Calculated properties

Q: What does DFT (PBEsol) give for a neutral Au vacancy defect (VAu) (10-fold site) in Ca3Au8Sn3 in P-1 (28-atom simulation cell)?
A: The electronic density of states near the Fermi level (within about 0.4 eV) is 0.386 states/eV per atom.

Task: estimate the DFT (PBEsol) result for Nb substituting for Ti (15-fold site) in Ti5Si3 in P63/mcm (5% Nb).
Answer: electronic density of states near the Fermi level (within about 0.4 eV) 0.730 states/eV per atom

Task: estimate the DFT (PBEsol) result for CeNiGa6 in P4/mmm.
Answer: electronic density of states near the Fermi level (within about 0.4 eV) 1.419 states/eV per atom

Task: estimate the r2SCAN+D3(BJ) result for a Br substitutional on S (BrS) (site 1 of 2) in 4Hb-TaS2 in P63/mmc (substituted fraction x = 1/24).
Answer: electronic density of states near the Fermi level (within about 0.4 eV) 0.533 states/eV per atom

Q: What does optB88-vdW give for a Te substitutional on P (TeP) (next to 1 Si) in ZrSiP2 in P1 (substituted fraction x = 1/14)?
A: The electronic density of states near the Fermi level (within about 0.4 eV) is 0.228 states/eV per atom.

Q: What does r2SCAN meta-GGA give for a Nb substitutional on Ta (NbTa) in Ta4AlGe in P4/mcc (substituted fraction x = 1/16)?
A: The electronic density of states near the Fermi level (within about 0.4 eV) is 0.565 states/eV per atom.

Q: What does r2SCAN meta-GGA give for a P substitutional on N (PN) in Fe2CoCuN in P4/mmm (substituted fraction x = 1/8)?
A: The electronic density of states near the Fermi level (within about 0.4 eV) is 0.662 states/eV per atom, the spin polarisation of the electronic states near the Fermi level is -61.13 %, the net spin magnetic moment per cell is 50.65 μ_B and the largest local spin magnetic moment μ_spin is 2.697 μ_B.

Task: estimate the HSE06 hybrid DFT result for a neutral Sc vacancy defect (VSc) in MgSc2In in Pmmm (32-atom simulation cell).
Answer: electronic density of states near the Fermi level (within about 0.4 eV) 0.577 states/eV per atom

Q: What does HISS give for a Ni substitutional on Au (NiAu) in AuCu5Zn2 in Pbam (substituted fraction x = 1/4)?
A: The electronic density of states near the Fermi level (within about 0.4 eV) is 0.208 states/eV per atom.

Q: What does HSE06 hybrid DFT give for a Nb substitutional on Ti (NbTi) (next to 10 Au) in Ti3Au5 in P4/mmm (16.7% Nb doping) (remark: doubtful: the run may have ended in a false, metastable or unconverged electronic or spin state)?
A: The electronic density of states near the Fermi level (within about 0.4 eV) is 0.345 states/eV per atom, the spin polarisation of the electronic states near the Fermi level is 11.69 %, the net spin magnetic moment per cell is 4.371 μ_B and the largest local spin magnetic moment μ_spin is 0.946 μ_B.

Q: What does r2SCAN+SOC give for a Mg substitutional on In (MgIn) in Hf2Pd3In in P-3m1 (substituted fraction x = 1/6)?
A: The electronic density of states near the Fermi level (within about 0.4 eV) is 0.577 states/eV per atom.

Task: estimate the optB86b-vdW result for a Ta substitutional on Yb (TaYb) in YbOs2 in P63/mmc (substituted fraction x = 1/12).
Answer: electronic density of states near the Fermi level (within about 0.4 eV) 0.952 states/eV per atom

Task: estimate the optB88-vdW result for a W substitutional on Zr (WZr) in ZrIr2Pd in P4/mmm (substituted fraction x = 1/8).
Answer: electronic density of states near the Fermi level (within about 0.4 eV) 0.674 states/eV per atom

Task: estimate the HSE06 hybrid DFT result for Sr3MgP in Pm-3m.
Answer: electronic density of states near the Fermi level (within about 0.4 eV) 0.689 states/eV per atom

Q: What does r2SCAN+SOC give for a Zr substitutional on Ta (ZrTa) in TaWMoP3 in R3 (substituted fraction x = 1/4)?
A: The electronic density of states near the Fermi level (within about 0.4 eV) is 0.436 states/eV per atom.

Q: What does TASK give for neutral antisite Rh on the Al sublattice (RhAl) in NbRh2Al in P4/mmm (32-atom simulation cell)?
A: The electronic density of states near the Fermi level (within about 0.4 eV) is 0.609 states/eV per atom.